Computed values

According to PBEsol, F4Li3Na (space group Pm-3m, cubic) has a mixing enthalpy with respect to Fm-3m LiF and Fm-3m NaF of 68.36 meV/atom.